{"formula": "yttrium lithium fluoride", "sg": "I41/a", "case": "temperature: 100", "xc": "HSE06", "lattice thermal conductivity in its best direction at 100 K by the Boltzmann equation in HSE06 [W/(m K)]": 32.22, "mean lattice thermal conductivity with one isotope of each element at 100 K by the Boltzmann equation in HSE06 [W/(m K)]": 28.27, "share of the heat-carrying phonons' scattering that is by four-phonon collisions at 100 K by the Boltzmann equation in HSE06 [%]": 1.0, "free path beyond which half of the heat is carried at 100 K by the Boltzmann equation in HSE06 [nm]": 263.6, "lattice thermal conductivity along a at 100 K by the Boltzmann equation in HSE06 [W/(m K)]": 26.23, "lattice thermal conductivity along b at 100 K by the Boltzmann equation in HSE06 [W/(m K)]": 26.23}